Computed values

bare (110)-oriented tungsten surface, surface W atom (bonded to 10 W, and to Si and Cl of the adsorbate; 0.1 Å above the adsorbate-free surface's top heavy atom; one of 2 alike) beside reacted SiH2Cl2 (split into SiH2 (on W) and 2 × Cl (on W)), coverage = 0.88/nm2 by r²SCAN+rVV10 (remark: other products may be lower) => shortest bond length W-W 2.71 Å, longest bond length W-W 3.27 Å, bond length W-Si (to the adsorbate) 2.48 Å, bond length W-Cl (to the adsorbate) 2.59 Å